Computed values

r2SCAN+rVV10 run on OH on Si(111) whose top Si atoms each carry one CH₃, molecularly adsorbed at 0.87 per nm² (remark: not checked against measurements; a bond of the surface opens) finished: adsorption energy (negative if bound) = -1.47 eV
scalar-relativistic PBE0 run on an isolated pair of neutral Na and I atoms, lowest electronic state found, relative to the separate atoms (remark: not checked against measurements) finished: interaction potential at an internuclear distance of 1.8 Å = 3.197 eV, interaction potential at an internuclear distance of 2 Å = -0.268 eV, interaction potential at an internuclear distance of 2.2 Å = -2.064 eV
r2SCAN+rVV10 run on Ca-doped monoclinic HfO₂ (P21/c) with Ca on 3.12% of cation sites and charge-compensating vacancies on 1.56% of O sites, coherent with the (001) plane of the polar phase at -2% biaxial strain, in its own most stable orientation, one SQS supercell (Hf₃₁CaO₆₃) finished: Ca effective coordination number = 5.8, mean interatomic distance from Ca to its bonded neighbors = 2.245 Å, Hf effective coordination number = 6.6, mean interatomic distance from Hf to its bonded neighbors = 2.105 Å, O effective coordination number = 3.4, mean interatomic distance from O to its bonded neighbors = 2.107 Å
GGA-PBEsol run on Pca2₁ HfO₂, stress-free, single domain, axis 1 the long one and 3 along the polarization as counted from fluorite (remark: not checked against measurements) finished: piezoelectric stress constant e33 = -1.34 C m⁻², piezoelectric stress constant e31 = -1.53 C m⁻², piezoelectric stress constant e32 = -1.40 C m⁻², piezoelectric stress constant e15 = -0.23 C m⁻², piezoelectric stress constant e24 = 0.68 C m⁻²
r2SCAN ΔSCF on r2SCAN+rVV10 geometries run on clean (111) surface of copper, Ge atom (in Br2Ge; bonded to 2 Br, and to 3 Cu of the surface) of reacted GeBr4 (split into Br2Ge (on Cu) and 2 × Br (on Cu)), adsorbed at a surface density of 1.14 × 10¹⁴ per cm² (remark: not checked against measurements; a 3p hole stands in for the 3d one; other products may be lower) finished: EB(Ge 3d5/2) + Φ(adsorbate-free surface) − EB(Ge 3d5/2 of Ge bonded to 4 Br in gas-phase GeBr₄) = -4.46 eV, germanium 3d5/2 chemical shift (initial-state part, relative to germanium bonded to 4 Br in GeBr₄ vapour, after adding the work function of the surface without adsorbates) = -1.56 eV, relaxation contribution to the Ge 3d5/2 chemical shift relative to Ge bonded to 4 Br in the free GeBr₄ molecule, after addition of the adsorbate-free substrate's work function = -2.90 eV
HISS run on oxygen vacancy near the Al₂O₃/GaN(0001) interface, 1.7 Å deep in a-Al₂O₃ on N-face GaN (0001̄), interface 2, 3 Al neighbours (remark: one site in one model; the defect moves or rebonds away from this site; a lower structure may be missing; the same calculation in HSE06 missed its lab check) finished: U_eff = E(q+1) + E(q−1) − 2E(q) at q = +1 = -0.80 eV
r2SCAN-D4//ωB97X-D3(BJ) run on the gas-phase dissociative electron attachment e⁻ + SnCl2(NMe3) → SnCl(NMe3) + Cl⁻ (remark: not checked against measurements) finished: thermochemical threshold at 0 K = 0.61 eV
r2SCAN+rVV10 run on α-cristobalite SiO2(101) with 4.9 NH2 per nm², gain peak (mostly the antisymmetric N-H stretch of hydrogen-bonded NH2 bonded to Si) in the infrared difference spectrum (after less before, reacting groups only, field normal to the surface, 20 cm-1 line width) of the step N-H* + Hf(NEtMe)4 → N-Hf(NEtMe)3* + HNEtMe, 1.6 nm² cell (remark: not checked against measurements; one of several forms of this termination; the product may have lower forms) finished: height-matched single-line IR intensity gained per simulation cell = 33 km/mol
ωB97M-V//r2SCAN+rVV10 run on adsorbed OH on clean InP(110), molecularly adsorbed at 0.68 per nm² (remark: the same calculation in r2SCAN+rVV10 missed its lab check) finished: adsorption energy (negative if bound) = -2.02 eV
r2SCAN on r2SCAN+rVV10 geometries run on hydrogenated amorphous carbon (a-C:H) with 36% H (modelled as C96H54), one He atom, at one cell's lowest site, centred 2.92 Å from the nearest atom of the undisturbed glass, closest contact He to H 2.92 Å (remark: not checked against measurements; the glass is a bond-switching model) finished: solution energy (relative to the free gas, negative if bound) = 0.00 eV
ωB97M-V//ωB97X-D3(BJ) run on gas-phase dissociation Ge(OEt)4⁻ → Ge(OEt)3⁻ + OEt (remark: not checked against measurements; a structure keeps a stray imaginary mode; the ion is at best metastable) finished: dissociation energy at 0 K = 1.16 eV
PBEsol ΔSCF on r2SCAN+rVV10 geometries run on bare RuAl(110), surface Al atom (bonded to 6 Ru and 3 Al, and to Cl of the adsorbate; level with the adsorbate-free surface's top heavy atom) beside reacted WOCl4 (split into Cl3OW (on Al and Ru) and Cl (on Al and Ru)), coverage 1.00 per nm² (remark: its lab check passed, but had no case like this; other products may be lower) finished: binding energy offset of the aluminum 2p3/2 photoemission peak from the substrate's own peak = 0.57 eV
r2SCAN meta-GGA run on a-InGaZnO (In:Ga:Zn = 2:1:2), Zn atom (bonded to 5 O; to 4 O without the defect; 2.43 Å from the defect) at interstitial H (charge -1; as a hydroxyl; nearest metals Zn at 2.4 Å, Zn at 2.4 Å, Zn at 2.6 Å, In at 2.9 Å and In at 3.0 Å) (remark: not checked against measurements; a learned potential made the glass; it may ionize in a larger cell; metals trap two of the electrons, and in HSE06 such forms are almost never as stable as charge +1; includes a lasting rearrangement of the glass; without the cell's charged background, about 0.2 eV higher per unit of positive charge; with the core hole its sign may differ) finished: Zn 1s binding energy shift without final-state effects, relative to the Zn average in the defect-free film = -0.33 eV, defect-induced initial-state shift in the Zn 1s binding energy of the same atom = -0.38 eV
r2SCAN + a Boltzmann size-effect model run on LaPt in Cmcm, (010) top surface, current in that plane and perpendicular to [100], single crystal with fully diffuse surfaces (remark: not checked against measurements; its bulk resistivity comes from a calculation that missed its lab check) finished: 295 K resistivity of a 5 nm-thick film = 21.6 micro-ohm cm, 295 K resistivity of a 10 nm-thick film = 18.0 micro-ohm cm, 295 K resistivity of a 20 nm-thick film = 16.0 micro-ohm cm
r2SCAN-D4//PBE0-D3(BJ) run on gas-phase reaction TiH4 + H2O → TiH3(OH) + H2 (remark: not checked against measurements; the reactants first form a complex; the barrier from the reactants' complex may be much higher) finished: apparent enthalpy barrier of the single step at 298 K, relative to infinitely separated reactants = -74.0 kJ mol⁻¹
ωB97M-V//ωB97X-D3(BJ) run on gaseous CuMe2, name: dimethylcopper (remark: not checked against measurements; spin-contaminated) finished: IE_v = 8.52 eV
HSE06 on r2SCAN geometries run on amorphous InGaO_x (In/Ga = 1/2), In atom (neighbours O at 2.19, 2.21, 2.23, 2.28 and 2.30 Å; H at 1.87 Å; nearest metal Ga at 3.14 Å; 1.87 Å from the defect) at interstitial H (charge -1; as H on metal; nearest metals In at 1.9 Å, In at 1.9 Å, Ga at 2.7 Å, Ga at 2.8 Å and Ga at 3.3 Å) (remark: such values missed their lab check, which had only other elements; a learned potential made the glass; usually not the lowest form at this charge; the sign means little, as η is near 1) finished: ¹¹⁵In nuclear quadrupole coupling constant (C_Q) = 213 MHz, EFG asymmetry parameter η = 0.94
r2SCAN+rVV10 run on OH/H₂O-terminated AlN(0001) (3:1 ratio, all topmost Al sites occupied), etch step *Al + *OH + HF(g) + HF(g) → *Al-F + HF(g) + H2O(g) (HF turning OH into H2O, with a second HF as the proton's relay), 1.00 nm² supercell (remark: one edge is a state of the slab's back; the polar slab has an unscreened field; the surface is metastable, as it has a lower form) finished: calculated Eg of the thin slab before reaction, surface states included = 3.47 eV
LAK on r2SCAN geometries run on InGaZnO₄ with an amorphous structure, O atom (bonded to 1 In and 2 Ga at 1.84 to 2.22 Å), sample 7, generated by quenching, no defect introduced (remark: such values missed their lab check; a learned potential made the glass) finished: C_Q (e²qQ/h) of ¹⁷O = 4.69 MHz
RPBE//rev-vdW-DF2 run on MoH₂* + H* → MoH* + H₂* on the Si-terminated (101̄1) surface of hexagonal MoSi₂ (remark: this method puts whole depositions too far uphill; the surface itself rearranges; an adsorbed atom has sunk below the surface) finished: reaction energy with each species adsorbed separately = 0.50 eV
HSE06 ΔSCF on r2SCAN geometries run on cubic BN, H in an interstitial position, charge -1, atom: B with 1 H at 1.18 Å and 4 N at 1.57 to 1.98 Å, 1.2 Å from the defect (remark: such values missed their lab check, which had only other elements) finished: B 1s core-level shift (CLS) referenced to the ideal bulk crystal = -1.75 eV
detailed balance with unit sticking on rev-vdW-DF2 run on SiBr₃Cl adsorbate on TaSi₂(101̄2), Si-terminated (remark: this method missed its lab check on binding energies) finished: log10 k_des(200 °C) in s⁻¹ = 12.2, log10 k_des(300 °C) in s⁻¹ = 12.9, log10 k_des(400 °C) in s⁻¹ = 13.4
r2SCAN-D4//ωB97X-D3(BJ) run on the gas-phase dissociative ionization e⁻ + PBr3 → PBr2 + Br⁺ + 2 e⁻ (remark: not checked against measurements) finished: thermochemical threshold at 0 K = 14.38 eV
scalar-relativistic ωB97M-V run on an isolated pair of neutral Al and Ir atoms, lowest electronic state found, relative to the separate atoms (remark: not checked against measurements) finished: interaction potential at an internuclear distance of 0.6 Å = 796.8 eV, interaction potential at an internuclear distance of 0.7 Å = 469.9 eV, interaction potential at an internuclear distance of 0.8 Å = 288.8 eV
LC-ωPBE-D3(BJ)/SMD//B3LYP-D4 run on aqueous cleavage of the Si-Si bond of Si(OSiH3)(SiH3)(OH)-SiH3 (a cluster model of silicon with oxygen) by water, associative mechanism, in pure water, 3 extra water molecules treated explicitly (remark: this method missed its lab check; the change with temperature is unreliable) finished: per-bond log10 TST rate (rate in s⁻¹) in water alone at T = 80 °C = -3.0, per-bond log10 TST rate (rate in s⁻¹) in water alone at T = 160 °C = -1.7
scalar-relativistic r2SCAN run on isolated system of one neutral iodine atom and one neutral mercury atom, most stable electronic state found finished: ΔE from the lowest to the next-lowest electronic configuration found at R = 0.45 Å = 0.09 eV, ΔE from the lowest to the next-lowest electronic configuration found at R = 0.5 Å = 0.70 eV, ΔE from the lowest to the next-lowest electronic configuration found at R = 0.6 Å = 0.13 eV, ΔE from the lowest to the next-lowest electronic configuration found at R = 0.7 Å = 0.64 eV, ΔE from the lowest to the next-lowest electronic configuration found at R = 0.8 Å = 0.31 eV, ΔE from the lowest to the next-lowest electronic configuration found at R = 0.9 Å = 0.32 eV
PBEsol (partly with r2SCAN force constants) + T-matrix and Boltzmann transport run on β-SiC, Sn-for-C substitution, zero net charge (remark: the same calculation in r2SCAN missed its lab check; may not be converged in the phonon mesh; rough, as it's largely extrapolated to long waves) finished: κ_lat(300 K) at a defect concentration of 1×10²¹ cm⁻³ = 51.2 W/(m·K)
detailed balance with unit sticking on rev-vdW-DF2 run on BH3 adsorbed on Mo(111) (remark: this method missed its lab check on binding energies) finished: log10 k_des(200 °C) in s⁻¹ = -13.5, log10 k_des(300 °C) in s⁻¹ = -8.2, log10 k_des(400 °C) in s⁻¹ = -4.6
transition-state theory on rev-vdW-DF2//r2SCAN+rVV10 run on a-Si₃N₄ with 4.3 NH₂/nm² and 4.3 NH/nm², reaction N-H* + TaCl5 → N-TaCl4* + HCl, cell footprint 1.16 nm², gas pressure set to 10 Pa (remark: this method missed its lab check on sticking probabilities; includes a surface proton's move; its edge-sharing tetrahedra may be unusually reactive; one patch of a glass that a learned potential made; the adsorbed by-product has given its proton to another atom; the slab has a lower form) finished: log₁₀ of the net reaction rate per surface site (s⁻¹) at 150 °C, side reactions ignored = 2.9, log₁₀ of the net reaction rate per surface site (s⁻¹) at 250 °C, side reactions ignored = 4.0, log₁₀ of the net reaction rate per surface site (s⁻¹) at 350 °C, side reactions ignored = 4.0, log₁₀ of the net reaction rate per surface site (s⁻¹) at 450 °C, side reactions ignored = 3.9
transition-state theory on rev-vdW-DF2//r2SCAN+rVV10 run on amorphous Ta2O5 with 4.7 OH per nm², reaction OH* + BuPO3H2 → O2P(OH)Bu* + H2O (BuPO3H2 = butylphosphonic acid), 1.27 nm² cell, gas at 10 Pa (remark: this method missed its lab check on sticking probabilities; a higher saddle may lie on the way; a lower path may exist; one patch of a glass that a learned potential made; the slab has a lower form; with estimated vibrations) finished: Arrhenius activation energy of the reaction from the adsorbed state at 250 °C = 0.17 eV, log10[k(250 °C)/s⁻¹] for the adsorbed precursor state reacting = 11.9, log kb (base 10, backward reaction, s⁻¹) at 250 °C = 12.5, log10 of the reactive sticking probability at 250 °C = 0.0
ωB97M-V//ωB97X-D3(BJ) run on gaseous GeH2Et2, name: diethylgermane finished: C 2p AO contribution to the ionized MO (vertical ionization) = 61 %, Ge 4p AO contribution to the ionized MO (vertical ionization) = 19 %, H 1s AO contribution to the ionized MO (vertical ionization) = 16 %, rms radius of the orbital vacated by ionization without geometry relaxation = 2.0 Å
RPBE//r2SCAN+rVV10 run on bulk solid ZnCl₂ in Pna21, etch reaction ZnCl2(s) + NMe3(g) → ZnCl2(NMe3)(g) (remark: only r2SCAN+rVV10 has a lab check's verdict) finished: overall reaction energy, normalised to the number of atoms removed = -0.14 eV